Calculations on orthorhombic Pb3C2Ge [Imm2] with vdW-DF-C09 yield an E_form of 1.2 eV per atom.

Experimentally, Ta2O5 (β) has a formation enthalpy of -489 kcal/mol, or -3.029 eV/atom (powder, 298.15 K, combustion bomb calorimetry). With DFT (LDA), we obtain for orthorhombic tantalum(V) oxide (Ta2O5) [Pmmn] (remark: doubtful) an E_form of -3.3 eV per atom.

Calculations on hexagonal AlBNP [P-6m2] with rev-vdW-DF2 yield an E_form of 1.1 eV per atom.

Calculations on hexagonal LaTiPb [P6_3/mmc] with rev-vdW-DF2 (remark: doubtful: it includes the strain energy of another functional's geometry) yield an E_form of -0.2 eV per atom.

With DFT-PBEsol, we obtain for hexagonal Cu2TaN2Br [P-6m2] (remark: doubtful: it includes the strain energy of another functional's geometry) an E_form of -0.2 eV per atom.

With PBE+D3(BJ), we obtain for Sn2SSe3 [P3m1] an E_form of -0.4 eV per atom.

With DFT-PBEsol, we obtain for tetragonal La2TiInO6 [P4/mmm] an E_form of -2.7 eV per atom.

Calculations on hexagonal Pt2Sb3 [P6_3/mmc] with DFT (r2SCAN) (remark: doubtful: it includes the strain energy of another functional's geometry) yield an E_form of -0.3 eV per atom.